| Compound | Space group | Theory | Remark | Modulus of rigidity (Hill average) [GPa] | E_Hill [GPa] | Second-order elastic constant C11 [GPa] | Second-order elastic constant C12 [GPa] | Second-order elastic constant C44 [GPa] |
|---|---|---|---|---|---|---|---|---|
| cubic Au5 W3 | #229 | EAM (force field) | doubtful: the cell is unstable against strain in DFT | 59.09 | 164.3 | 293.9 | 226.1 | 85.75 |